[r2SCAN] Cu3HgAg3Pt in Pmmm: crystal density = 12.32 g/cm³, average nearest-neighbor distance = 2.742 Å, cell parameter a = 3.929 Å, b = 4.005 Å, c lattice constant = 7.793 Å, average nearest-neighbor distance around Hg (CN = 12) = 2.801 Å